When a Suzuki phase Br$_8$Li$_6$Mg(100) slab is calculated with r2SCAN+rVV10, the E$_{vac}$ − E$_{CBM}$ (semilocal DFT) is 1.43 eV and the semilocal IP is 6.97 eV.
When InPd$_2$Zr in #225 is calculated with DFT (r2SCAN), the volumetric mass density is 9.76 g/cm³, the cohesive energy E$_c$ is 4.82 eV/atom and the D(E$_F$) is 0.655 per eV per atom.
We ran hybrid DFT (HSE06) on strontium metavanadate (SrV$_2$O$_6$) in #62 and found that its calculated minimum vertical gap between the valence and conduction bands is 4.35 eV and its calculated band gap with SOC is 4.33 eV.
When C$_2$Nb$_3$Sn in #194 is calculated with DFT (r2SCAN), the calculated band-gap energy is 0.00 eV.
In the lab, Bi2Sn2O7 (phase not stated) shows an optical gap of 2.79 eV (powder, direct-transition Tauc plot, UV-vis diffuse reflectance). When pyrochlore bismuth stannate is calculated with hybrid DFT (HSE06), the calculated minimum vertical gap between the valence and conduction bands is 4.21 eV and the calculated band gap with SOC is 3.36 eV.
We ran DFT (r2SCAN) on CoPt5 in P4/mmm and found that its formation energy of the most stable exchange antisite pair is -0.47 eV.
We ran DFT (r2SCAN) on InSn$_3$Y$_2$ in #38 and found that its mean atomic volume is 26.1 Å3/atom.
When Ga$_2$OSc$_2$Y$_2$ in #139 is calculated with hybrid DFT (HSE06), the calculated band-gap energy is 0.00 eV.
When Fe2MoO4 in Imma is calculated with DFT (r2SCAN), the mean atomic volume is 11.1 Å3/atom.
When Ba3Sn2 in P43212 is calculated with DFT (r2SCAN), the magnetic moment is 0.00 μB/atom.
When Ir$_3$NiSi$_2$ in #115 is calculated with DFT (r2SCAN), the formation energy from the elements is -0.54 eV/atom.
When SnMoF5 in C2/c is calculated with r2SCAN+U, the formation energy from the elements is -2.61 eV/atom.
We ran DFT (r2SCAN) on an Al$_2$GeMgN$_4$(110) slab in #121 (remark: from the mean of two faces 0.8 eV apart) and found that its E$_{vac}$ − E$_{CBM}$ (semilocal DFT) is 2.20 eV.
When InP (F-43m) is measured, the electronic permittivity is 9.6 (300 K). When zinc-blende indium phosphide in #216 (wavelength: 1550) is calculated with HSE06 with independent particles, the linear absorption coefficient at a wavelength of 1550 nm from HSE06 hybrid-functional bands is 0 per μm and the electronic contribution to the relative permittivity from HSE06 bands at the independent-particle level is 8.35.
We ran r2SCANh on Mg$_3$Se$_{16}$SrZn$_{12}$ in #119 and found that its calculated band gap with SOC is 2.50 eV, its volumetric mass density is 4.72 g/cm³ and its ΔE vs. competing phases is 60 meV/atom.
We ran r2SCAN+U ΔSCF, scaled to measurement on MgN$_5$O$_2$P$_3$Sr in #14 and found that its estimated position of the lowest-energy 4f–5d absorption of trivalent cerium is 3.76 eV.
When Ba24Hf5ReO36 in P-3 is calculated with hybrid DFT (HSE06), the calculated band-gap energy is 2.53 eV.
We ran a fit to the RPA's screening (on r2SCAN's bands) on baddeleyite-type NbON in P21/c and found that its screening parameter μ is 1.49 Å⁻¹.
We ran DFT (r2SCAN) on MnPd$_{15}$Se$_{32}$ in #2 and found that its bulk modulus B is 51 GPa.
When a GdMoO$_6$Sr$_2$(11$\bar{1}$) slab in #14 is calculated with DFT (r2SCAN), the surface formation energy is 1.05 J/m2.
When Cu2NiSnO4 in P2/m is calculated with DFT (r2SCAN), the volumetric mass density is 6.31 g/cm³, the ΔE vs. competing phases is 21 meV/atom and the cohesive energy E$_c$ is 4.52 eV/atom.
We ran DFT (LDA) on a Si$_2$ThW(101) slab in #62 and found that its surface formation energy is 1.96 J/m2.
When AgAlMg$_2$Se$_4$ in #31 is calculated with DFT (r2SCAN), the mean atomic volume is 25.5 Å3/atom.
When cesium carbonate (Cs$_2$CO$_3$) in #14 is calculated with hybrid DFT (HSE06), the calculated minimum vertical gap between the valence and conduction bands is 5.33 eV.